Calculated properties

Ni3 Sb1 (Pm-3m, no. 221) by r²SCAN (remark: the magnetic order is undecided) → total magnetic moment per atom 0.10 Bohr magnetons per atom